{"formula": "wurtzite GaN", "sg": "P6_3mc, No. 186", "case": "complex of Li substituting for Ga and Mn substituting for Ga, charge 0, spin 1, about Cs symmetry, nucleus: Ga with 4 N at 1.93 to 2.02 Å, 3.19 Å from the atom with the most spin", "xc": "r²SCAN on HSE06 geometries", "remark": "the isotropic part lacks core polarization; in a test radical the isotropic part was over 25% off the all-electron value", "isotropic hf interaction constant a of ⁶⁹Ga [MHz]": 25.8, "Ga-69 dipolar hyperfine constant A_dip (A∥ = A_iso + 2A_dip) [MHz]": 1.46}